Calculated properties

According to ωB97M-V//r2SCAN+rVV10, the reaction Sn* + 4 F* + 3 CH4(g) → Sn vacancy + SnF(CH3)3(g) + 3 HF(g) at a top Sn atom (originally bonded to 6 F) on SnF4(001) (1.65 nm² cell) (remark: r2SCAN+rVV10 missed its lab check on which materials etch) has an energy change of the overall reaction per etched atom of 6.14 eV.

At the PBEsol on HSE06 geometries level, a vacancy of O next to a vacancy of O in HfSiO4 (I41/amd) (charge -3, spin 1/2, about C1 symmetry, nucleus: Hf with 6 O at 2.11 to 2.68 Å and 1 Hf at 3.06 Å, 3.06 Å from the atom with the most spin) (remark: hardly checked against measurements for such a metal; the orbital term is left out, and may be large; the isotropic part lacks core polarization) shows a ¹⁷⁷Hf isotropic hyperfine parameter a_iso of 107 MHz and an axial part (A∥ − A_iso)/2 of the ¹⁷⁷Hf hyperfine tensor of 8.88 MHz.